Calculated properties

With r²SCAN+rVV10, we obtain for Ag3InI4 (space group Cm) (no spin) a density of 5.32 g/cm³ and a cohesive energy of 2.52 eV/atom.

Calculations on Mn4Rh5C (space group P42/m) with r²SCAN yield an energy of formation of -0.2 eV/atom.

With r²SCAN+rVV10, we obtain for SnMoO3 (space group Pc) a volume of 13 Å³/atom.

Calculations on YVCo3 (space group Fm-3m) with r²SCAN yield a volume of 15 Å³/atom.

With LAK, we obtain for LiCaP (space group Pm) a net moment of 0.0 μB/atom.

Calculations on Mn4Si2B (space group I4/mmm) with r²SCAN yield a density of 5.07 g/cm³, an energy above competing phases of 263 meV/atom, a cohesive energy of 4.20 eV/atom and a states at Fermi level of 0.43 per eV per atom.

With G0W0 from r²SCAN, we obtain for KNbO2 (space group P63/mmc) a calculated excess of the least direct gap over the band gap by G0W0, before the exciton of 0.30 eV.

Calculations on MgTi3O4N2 (space group P1) with r²SCAN yield a calculated band gap of 2.4 eV.

Calculations on CO2 (space group Pbcn) with r²SCAN yield a calculated band gap of 7.3 eV.

Calculations on IrV2O7 (space group P-1) with r²SCAN+rVV10 yield an energy of formation of -1.9 eV/atom.

With r²SCAN, we obtain for MnFe8 (space group I4/mmm) a density of 7.79 g/cm³, an energy above competing phases of 47 meV/atom, a cohesive energy of 4.46 eV/atom and a states at Fermi level of 0.70 per eV per atom.

With r²SCAN+rVV10, we obtain for AgCuPtS2 (space group Pmm2) a net moment of 0.0 μB/atom.